Task: estimate the TPSS result for Ca2SnPbO6 in P4/mmm (remark: doubtful).
Answer: density of states within about 0.2 eV of the Fermi energy 0.014 states/eV per atom

Q: What does LDA give for Cd4RbAs3 in R-3m (remark: doubtful)?
A: The density of states within about 0.2 eV of the Fermi energy is 0.037 states/eV per atom.

Task: estimate the r²SCAN result for PtNi3 in Cmmm.
Answer: density of states within about 0.2 eV of the Fermi energy 1.151 states/eV per atom, average Fermi velocity 2.913 10⁵ m/s, spin polarisation of the electronic states near the Fermi level -72.94 % and maximum site-projected spin moment 0.875 μ_B

Task: estimate the r²SCAN result for NbSSe in R3m.
Answer: density of states within about 0.2 eV of the Fermi energy 0.910 states/eV per atom and average Fermi velocity 2.236 10⁵ m/s

Q: What does PBEsol give for InPdAu in P63/mmc (in the AuCoIn lattice)?
A: The density of states within about 0.2 eV of the Fermi energy is 0.307 states/eV per atom.

Task: estimate the PBEsol result for Cr2VAs2I2 in C2/m (+1.6% uniaxial strain along [001]).
Answer: density of states within about 0.2 eV of the Fermi energy 0.363 states/eV per atom, spin polarisation of the electronic states near the Fermi level 48.64 %, maximum site-projected spin moment 2.938 μ_B, E_strain 0.637 meV/atom and uniaxial tensile stress (negative in compression) 0.617 GPa

Q: What does PBE+D3(BJ) give for AgAlTe2 (silver aluminium telluride) in Amm2?
A: The density of states within about 0.2 eV of the Fermi energy is 0.240 states/eV per atom and the average Fermi velocity is 9.097 10⁵ m/s.

Task: estimate the PW91 result for B2 AlIr.
Answer: density of states within about 0.2 eV of the Fermi energy 0.255 states/eV per atom, isotropic shear modulus μ (Hill approximation) 93.07 GPa, aggregate Young's modulus Y (VRH) 246.3 GPa, elastic stiffness constant C11 303.4 GPa, elastic stiffness constant C12 197.0 GPa and elastic stiffness constant C44 135.4 GPa

Task: estimate the PBE result for TiHfN2 in Pmmn ((001)-plane biaxial strain: -3%, cell clamped out of plane).
Answer: density of states within about 0.2 eV of the Fermi energy 0.343 states/eV per atom, E_strain 41.16 meV/atom and average of the two in-plane principal stresses (tension taken as positive) -21.81 GPa

Task: estimate the PBE result for Si4GeC3 in P-43m (-1% (001) biaxial strain) (remark: doubtful).
Answer: density of states within about 0.2 eV of the Fermi energy 0.111 states/eV per atom

Q: What does PBEsol give for TiVC2 in R-3m?
A: The density of states within about 0.2 eV of the Fermi energy is 0.421 states/eV per atom and the average Fermi velocity is 4.047 10⁵ m/s.

Task: estimate the PBE result for SnInCu2 in P4/mmm (remark: doubtful).
Answer: density of states within about 0.2 eV of the Fermi energy 0.373 states/eV per atom

Q: What does PBE give for an ultrathin sheet of Zr2S2SeTe (remark: doubtful)?
A: The density of states within about 0.2 eV of the Fermi energy is 0.091 states/eV per atom.

Q: What does PBE+D3(BJ) give for SbGaSe2Te in C2/m (+3% biaxial strain in the (100) plane, other dimensions held) (remark: doubtful)?
A: The density of states within about 0.2 eV of the Fermi energy is 0.286 states/eV per atom and the E_strain is 14.12 meV/atom.

Q: What does r²SCAN give for MnW3 in R-3m (in the W3Re lattice)?
A: The density of states within about 0.2 eV of the Fermi energy is 0.806 states/eV per atom, the average Fermi velocity is 4.137 10⁵ m/s, the spin polarisation of the electronic states near the Fermi level is 27.23 % and the maximum site-projected spin moment is 3.141 μ_B.

Task: estimate the r²SCAN result for Ag2NiSn in P4/nmm (+3% biaxial strain in the (110) plane).
Answer: density of states within about 0.2 eV of the Fermi energy 0.465 states/eV per atom and average of the two in-plane principal stresses (tension taken as positive) 3.294 GPa

Q: What does r²SCAN give for NiIrRu in P3m1?
A: The density of states within about 0.2 eV of the Fermi energy is 1.150 states/eV per atom, the average Fermi velocity is 4.227 10⁵ m/s and the spin polarisation of the electronic states near the Fermi level is -19.59 %.

Task: estimate the LDA result for Sn3TeSe5 in P3m1 (in the Pt3TeSe5 lattice).
Answer: density of states within about 0.2 eV of the Fermi energy 0.303 states/eV per atom

Task: estimate the SCAN result for MoWSi4 in C2/m (remark: doubtful: the average over energy may be far from the value at the Fermi level itself, and can even change the other way).
Answer: density of states within about 0.2 eV of the Fermi energy 0.069 states/eV per atom

Task: estimate the r²SCAN result for CrSe in P63mc.
Answer: density of states within about 0.2 eV of the Fermi energy 0.689 states/eV per atom, average Fermi velocity 3.194 10⁵ m/s, spin polarisation of the electronic states near the Fermi level 100 % and maximum site-projected spin moment 3.871 μ_B
In the lab, CrSe (phase not stated) shows an ordered moment of 2.9 μB (for Cr, in the basal plane, only the component perpendicular to c; non-collinear umbrella structure, total moment is larger, neutron diffraction).

Q: What does BLYP give for Al3Ag2Co2 in Cm (+2% [001] uniaxial strain)?
A: The density of states within about 0.2 eV of the Fermi energy is 0.477 states/eV per atom.

Q: What does r²SCAN give for MgIn in R-3m?
A: The density of states within about 0.2 eV of the Fermi energy is 0.358 states/eV per atom and the average Fermi velocity is 12.53 10⁵ m/s.

Q: What does PBE+D3(BJ) give for PtVTe4 in P2/m (-1% (001) biaxial strain)?
A: The density of states within about 0.2 eV of the Fermi energy is 0.554 states/eV per atom, the spin polarisation of the electronic states near the Fermi level is 42.83 %, the maximum site-projected spin moment is 1.535 μ_B, the E_strain is 1.134 meV/atom and the average of the two in-plane principal stresses (tension taken as positive) is -0.660 GPa.

Task: estimate the PBE result for TiHfSi4 in Amm2 (-1% (010) biaxial strain).
Answer: density of states within about 0.2 eV of the Fermi energy 0.242 states/eV per atom, E_strain 2.508 meV/atom and average of the two in-plane principal stresses (tension taken as positive) -2.479 GPa

Q: What does PBEsol give for Pb2AsVO6 in Pmm2?
A: The density of states within about 0.2 eV of the Fermi energy is 0.200 states/eV per atom, the spin polarisation of the electronic states near the Fermi level is 70.96 % and the maximum site-projected spin moment is 0.388 μ_B.

Task: estimate the WC result for Rh3LaSi2 in P6/mmm (remark: doubtful).
Answer: density of states within about 0.2 eV of the Fermi energy 0.250 states/eV per atom

Q: What does SCAN give for VSSe in P63mc (on the lattice of SnSSe)?
A: The density of states within about 0.2 eV of the Fermi energy is 0.603 states/eV per atom, the spin polarisation of the electronic states near the Fermi level is 81.24 % and the maximum site-projected spin moment is 1.509 μ_B.

Q: What does r²SCAN give for MoZrN2 in P-6m2 (+1% (0001) biaxial strain)?
A: The density of states within about 0.2 eV of the Fermi energy is 0.402 states/eV per atom, the average Fermi velocity is 4.550 10⁵ m/s, the E_strain is 4.445 meV/atom and the average of the two in-plane principal stresses (tension taken as positive) is 5.335 GPa.

Task: estimate the LDA result for Ni2OSBr2 in Pmm2.
Answer: density of states within about 0.2 eV of the Fermi energy 0.551 states/eV per atom, spin polarisation of the electronic states near the Fermi level 7.57 % and maximum site-projected spin moment 0.202 μ_B

Q: What does PBE give for CaIrO3 in Cmcm (-0.5% biaxial strain in the (001) plane) (remark: doubtful)?
A: The density of states within about 0.2 eV of the Fermi energy is 0.490 states/eV per atom.

Task: estimate the LDA result for Pt2SnTe6 in P-3m1.
Answer: density of states within about 0.2 eV of the Fermi energy 0.489 states/eV per atom

Task: estimate the LDA result for Sc4GeAlC2 in P-6m2.
Answer: density of states within about 0.2 eV of the Fermi energy 0.468 states/eV per atom